{"formula": "α-N4Si3", "sg": "P31c, trigonal", "case": "+0.8% biaxial strain in the (10-10) plane", "measured": "N4Si3 (amorphous): electron mass = 0.5 m_e (film, approximate value)", "xc": "RPBE", "electron band mass [m_0]": 0.72}
{"formula": "Rb2Se3 (rubidium selenide)", "sg": "Cmc21, orthorhombic", "xc": "HSE06@PBE", "theoretical band gap [eV]": 1.36}
{"formula": "FeSe (iron selenide)", "sg": "P4/nmm, tetragonal", "case": "on the lattice of FeTe", "xc": "r2SCAN+rVV10", "remark": "without LO-TO splitting", "highest phonon wavenumber at q = 0 (without LO–TO splitting) [1/cm]": 344}
{"formula": "ClNPb2", "sg": "R-3m, rhombohedral", "xc": "r2SCAN", "density ρ [g cm⁻³]": 8.519, "average nearest-neighbour interatomic distance [angstrom]": 2.724, "a-axis length [angstrom]": 3.759, "c [angstrom]": 22.17, "average of the 6 shortest interatomic distances from the Cl site [angstrom]": 3.168}
{"formula": "LaNiZn intermetallic", "sg": "P-62m, hexagonal", "xc": "PBE", "E_f [eV atom⁻¹]": -0.39}
{"formula": "BiSSeTl", "sg": "C2/m, monoclinic", "xc": "PBE", "a-axis length [angstrom]": 15.29, "unit cell dimension b [angstrom]": 4.231, "c [angstrom]": 7.313, "density ρ [g cm⁻³]": 7.450, "average nearest-neighbour interatomic distance [angstrom]": 2.985, "lattice angle β of the conventional cell [degrees]": 98.95}
{"formula": "HfO4Si", "sg": "F-43m, cubic", "measured": "HfO4Si (amorphous): band gap = 6.0 eV", "xc": "B3LYP", "theoretical band gap [eV]": 6.57}
{"formula": "CaMnPb", "sg": "P4/nmm", "xc": "WC", "remark": "not the ground state", "theoretical band gap [eV]": 0.00}